Computed values

Formula; Space group; Theory; Average volume per atom [Å3/atom]
alpha-Sm2S3; -; r2SCAN meta-GGA; 22.9
Sr3Mo2N6 (strontium molybdenum nitride); Imm2, orthorhombic; r2SCAN meta-GGA; 16.0
YbCr4Al8; I4/mmm; r2SCAN meta-GGA; 16.3
LiBa4Sb3O12; Im-3m; r2SCAN meta-GGA; 14.0